CrSi (space group P2_13, No. 198), (001) facet, 6.8-Å-thick slab | DFT (r2SCAN) (remark: doubtful: it includes the strain energy of another functional's geometry) | surface energy: 2.22 J m-2